Simulation summary

With revPBE+D3(BJ), we obtain for AlKRb2F6 [Fm-3m] a formation enthalpy of -3.18 eV atom⁻¹.
Calculations on Ti2SiGe [Pmma] with GGA-PBEsol yield a formation enthalpy of -0.43 eV atom⁻¹.